Formula; Functional; Nearest surface Ni distance from adsorbate C [Å]; Nearest surface Si distance from adsorbate C [Å]; Longest C–N bond in the adsorbed species [Å]; C-C bond length of the adsorbed species [Å]
CH3N(C)CCHN(CH2)CH2 adsorbed on Ni-terminated δ-Ni2Si(100) (axes b < a < c); rev-vdW-DF2; 1.89; 1.95; 1.46; 1.42